{"compound": "monoclinic rubidium indium arsenide RbInAs", "space_group": "#12", "system": "silicon replacing indium, 1 in 12", "method": "HSE", "computed largest E_g near the Fermi energy [eV]": 0.539, "computed HOMO-LUMO gap [eV]": 0.000}
{"compound": "MgCd2ZnSe4", "space_group": "P3m1", "system": "P substituting for Se (next to 3 Mg and 1 Zn), 1 in 16", "method": "GGA-PBEsol", "remark": "doubtful: the moment doesn't fit the electron count, so bands are partly filled on this k-mesh", "computed largest E_g near the Fermi energy [eV]": 0.873, "computed HOMO-LUMO gap [eV]": 0.000}